DFT results

magnesium oxide (MgO), interstitial tin atom (Sn_{i}), in the lowest-energy configuration along its migration path; r²SCAN (remark: not checked against measurements); lowest principal value of the defect elastic dipole, q = +2, Fermi energy at the valence-band maximum (expansion positive): 37.8 eV; middle eigenvalue of the elastic dipole tensor, charge state +2, EF at the valence band maximum (positive for lattice expansion): 37.8 eV; maximum eigenvalue of the elastic dipole tensor Pij for q = +2 and EF = E_VBM (positive = expansive): 46.2 eV
diamond (Fd-3m) with 3.12% of the C atoms replaced by Si (5.5×10²¹ cm⁻³), periodic neutral impurities, r2SCAN lattice of the undoped host, spin-orbit coupling neglected; r²SCAN (remark: not checked against measurements); conduction band velocity renormalization v/v_undoped at the nominal Fermi level for one electron per dopant (corrected for Brillouin-zone folding): 0.98; retained spectral weight (unfolded conduction band, at the level for 1 electron/dopant): 89 %; projection of the conduction band onto Si atoms at the Fermi energy for one electron per dopant atom: 8.7 %; host CB weight on the substitution site before doping (at EF for one electron per dopant): 3.1 %
TiAl [P4/mmm], Ar migration by the interstitial mechanism; RPBE on rescaled r2SCAN geometries (remark: not checked against measurements; run without spin, though r2SCAN would give the crystal moments; reaching this path from the most stable site may cost more); classical (001) in-plane migration barrier (no ZPE): 1.01 eV; ZPE-corrected (001) in-plane migration barrier (ZPE from r2SCAN): 0.99 eV
zinc-blende AlAs [F-43m], Be on Al's site next to O on As's site, charge 0, C3v symmetry, atom: the defect's Be, with 3 As as neighbours; r²SCAN; largest principal self-force constant with all other atoms frozen: 9.51 eV/Å²; second-largest eigenvalue of the single-atom Hessian (all other atoms frozen): 9.49 eV/Å²; smallest eigenvalue of the on-site force-constant matrix with all other atoms held fixed: 3.03 eV/Å²
adsorbate-free Cu(111), C atom (bonded to 3 H and Al; one of 2 alike) of intact adsorbed AlMe2(OiPr), at a coverage of 0.67/nm²; PBEsol ΔSCF on r2SCAN+rVV10 geometries (remark: not checked against measurements); ΔBE (C 1s, adsorbate-free surface WF added) vs. C bonded to 3 H and Al in the gas-phase DMAI monomer, AlMe2(OiPr): -1.88 eV
(CH3)2NNH2* → N(CH3)2* + NH2* on Mo(110) precovered with 5.3 Br atoms/nm², lateral cell area: 1.12 nm²; RPBE//rev-vdW-DF2 (remark: the layer rearranges into a higher form than its reference, and a lower one may exist); transition-state destabilization relative to the clean surface, both energies referenced to the gas (positive = less stable): 1.13 eV
wurtzite BeO [P63mc], B on Be's site next to interstitial H, charge 0, Cs symmetry, local vibrational mode: the 3rd highest of 3, a bend or wag of H across its bond to B; HSE06 at r2SCAN's lattice; ω_harm: 1669 cm^-1
(110) surface of silicon with one H atop every top-layer Si atom, etch step (*Si)(*SiH)2SiI + I(g) → (*SiH)2SiI2 + *Si• (I• breaking the Si-Si back bond), A = 1.25 nm² per surface cell; HSE06-D3(BJ)//r2SCAN+rVV10 (remark: this method missed its lab check on barriers; semilocal DFT tends to lower or remove radicals' barriers); activation energy from the adsorbed state: 0.77 eV; reverse activation energy: 0.64 eV
TiO2(001) (anatase, hydroxylated, terminal OH at 4.7 nm⁻²), surface O atom (bonded to Ti, and to Ti of the adsorbate; 0.4 Å above the adsorbate-free surface's top heavy atom) beside the adsorbed product of the step O-TiCl3* + H2O → O-TiCl2(OH)* + HCl (earlier: TiCl4 binds at O-H and loses Cl as HCl), at a coverage of 0.78/nm²; PBEsol ΔSCF on r2SCAN+rVV10 geometries (remark: its lab check passed, but had no case like this; the real surface's full reconstruction is left out; the product may have lower forms); binding energy Eb of the oxygen 1s level with respect to the vacuum level of the surface without adsorbates (calibrated to one measured line): 535.83 eV; O 1s CLS relative to the substrate component: 0.14 eV
the product complex of the gas-phase ligand exchange Sn(CH3)4 + BH3 → SnH(CH3)3 + BH2CH3, singlet; PW6B95-D3(BJ)//ωB97X-D3(BJ) (remark: not checked against measurements); relative enthalpy at 298 K (vs. separated reactants): -81.4 kJ mol⁻¹
low-cristobalite SiO2(101) covered with OCH3 at an areal density of 4.9 nm⁻², Al atom (in C2H6Al; bonded to 2 C, and to 2 O of the surface) of reacted AlMe3 (split into C2H6Al (on O) and C2H6 (with CH3 from the slab, with no bond to the surface)), at a coverage of 0.61/nm²; r2SCAN on r2SCAN+rVV10 geometries (remark: other products may be lower); initial-state Bader charge of Al (no core hole): 2.37 e; Bader charge of Al with the core hole (hole charge included): 2.58 e; ΔN_Bader of the adsorbate (core-hole state minus ground state, overestimates charge transfer): 0.29
bare Rh(111), surface Rh atom (bonded to 9 Rh, and to Si of the adsorbate; 0.1 Å above the adsorbate-free surface's top heavy atom) beside intact adsorbed SiH2, coverage 1.01 per nm²; r2SCAN+rVV10 (remark: partly dissociated, with a bond stretched by over 18%; at best metastable, as a reacted form is lower); shortest Rh–Rh bond length: 2.64 Å; max. Rh-Rh bond distance: 2.77 Å; bond length between surface Rh and adsorbate Si: 2.28 Å
zincblende SiGe, substitutional copper on the silicon site (CuSi), chemically ordered alloy, total spin moment of 1 μ_B in the 0 charge state and 0 μ_B in the -1 charge state; HISS (remark: the spin is unsure; a lower electronic state was found; such values missed their lab check); photoluminescence linewidth at 0 K for recombination of a valence-band hole with the defect in charge state -1: 0.07 eV
amorphous Hf0.5Zr0.5O2 on amorphous SiO2, O atom (bonded to 2 Zr at 2.04 to 2.12 Å and 1 Hf at 2.21 Å; 3.5 Å from the defect's centre; 1.3 Å into the amorphous Hf0.5Zr0.5O2 from the interface) at an O vacancy (charge +2; 2.7 Å into the amorphous Hf0.5Zr0.5O2 from the interface) in a stack; HSE06 ΔSCF (remark: atoms' shifts narrowly missed their lab check; one small model of the interface; includes a wider rearrangement of the stack; atoms move off their sites); EB(O 1s, with defect) − EB(O 1s, same atom without defect): 1.31 eV
a shorted capacitor of polar (Pca21) Hf0.5Zr0.5O2 (001) between Si-ended CoSi2(001) electrodes, 8 cation planes thick, ordered alloy, fluorite-type CoSi2 strained to fit the film, abrupt single-domain model, polarization counted from cubic fluorite, with 1/2 O added and 1/2 H added for each outermost cation at its top interface, polarized away from the top interface; r2SCAN+rVV10 (remark: the same calculation in HSE06 missed its lab check; the electrode is strained by up to 5.1%; an electrode reconstructed); electron barrier Φe at the interface with negative bound polarization charge: 2.43 eV; electron barrier Φe at the interface with positive bound polarization charge: 1.59 eV; φBp at the interface where P points from the electrode into the film: 2.15 eV; φBp at the interface where P points from the film into the electrode: 2.99 eV
Ga-doped rocksalt Zn0.67Mg0.33O with Ga on 4.17% of cation sites and charge-compensating cation vacancies on 2.08%, zero stress, one Zn29Mg16Ga2O48 special quasirandom structure (SQS); r2SCAN+rVV10 (remark: not checked against measurements); a: 4.231 Å
clean β-Ga2O3(010) surface, surface Ga atom (bonded to 3 O, and to F of the adsorbate; 0.1 Å below the adsorbate-free surface's top heavy atom) beside reacted hexafluorobutadiene (split into F (on Ga) and C4F5 (on Ga and O)), at a coverage of 0.73/nm²; HSE06 ΔSCF on r2SCAN+rVV10 geometries (remark: its lab check passed, but had no case like this; the surface is metastable, as it has a lower form; its calibration, in a metal, may not carry over; other products may be lower); binding energy Eb of the gallium 2p3/2 level with respect to the vacuum level of the surface without adsorbates (calibrated to one measured line): 1123.27 eV
m-hafnia, copper–barium defect pair (Cu_{i}–Ba_{Hf}), ground-state configuration in each charge state; HSE06 (remark: not checked against measurements); defect level E(-1/-3) − Ev, hydrostatic strain with ΔV/V₀ = -1.5%: 5.244 eV; defect level E(-1/-3) − Ev, hydrostatic strain with ΔV/V₀ = +1.5%: 5.098 eV; defect level E(-1/-3) − Ev, (001) biaxial strain of +2%: 5.017 eV; thermodynamic transition level ε(-1/-3) relative to the valence band maximum, uniaxial stress along [100] giving -1% strain: 5.249 eV; thermodynamic transition level ε(-1/-3) relative to the valence band maximum, uniaxial stress along [100] giving +1% strain: 5.075 eV
a Si vacancy with N in place of C beside it near the interface of SiO2 on the polar faces of 4H-SiC, 3.2 Å into the 4H-SiC from interface 1, the Si face, (0001), of 4H-SiC against SiO2; HSE06 (remark: one site in one model; a broken-symmetry spin state); net magnetic moment (spin only) in charge state 0: 1 Bohr magnetons; Hirshfeld spin population of the most spin-polarized atom, C, charge state 0: 0.63 Bohr magnetons
a-Ga-Zn-O (cation ratio Ga:Zn = 1:1), O atom (bonded to 1 Ga and 3 Zn; 3.63 Å from the defect) at interstitial H (charge -1; as H on metal; nearest metals Zn at 1.7 Å, Ga at 1.8 Å, Zn at 2.6 Å, Ga at 2.7 Å and Zn at 2.7 Å); HSE06 on r2SCAN geometries (remark: such values missed their lab check; a learned potential made the glass; usually not the lowest form at this charge); ¹⁷O quadrupolar coupling constant C_Q: -3.81 MHz
bare TiN(100) modified by 3:1 F-for-N replacement (1.4/nm²), recoil ejection of F from the surface, one trajectory with 9.946 eV imparted along the outward normal to F lying 2.01 Å below the uppermost atom and held to the surface by 5 F-Ti bonds, 0.71 nm² surface cell at 0 K; r2SCAN molecular dynamics; potential energy change at 5.41 fs: 0.50 eV; potential energy change at 11.08 fs: 1.88 eV; potential energy change at 16.33 fs: 3.33 eV; potential energy change at 23.67 fs: 3.84 eV; potential energy change at 32.08 fs: 3.87 eV; potential energy change at 39.88 fs: 4.40 eV
Janus monolayer PbGeS2 of SnS type with Ge–S in the top sublayer and Pb–S in the bottom sublayer, geometry optimization started from a polar phase; HSE06 on r2SCAN+rVV10 geometries (remark: not checked against measurements; another form is lower than the polar one); computed energy gap: 1.84 eV
CH3 adsorbed on Al-terminated RuAl(100) precovered with 14.9 F per nm², 1.07 nm² cell; rev-vdW-DF2 (remark: the surface itself rearranges); shortest C-Al distance (adsorbate C, surface Al): 1.96 Å; C-H bond length of the adsorbed species: 1.10 Å
hydroxylated α-Al2O3(0001) (15.3 bridging OH nm⁻²), reaction O-H* + SnMe4 → O-SnMe3* + CH4 (first ligand exchange), lateral cell size 1.37 nm²; r2SCAN+rVV10; TS bond length of the new H-C bond: 1.50 Å; TS bond length of the new Sn-O bond: 3.49 Å; saddle-point distance R(O···H) of the bond broken in the reaction: 1.16 Å; saddle-point distance R(Sn···C) of the bond broken in the reaction: 3.00 Å; lower bound on the magnitude of the TS imaginary frequency: 758 cm^-1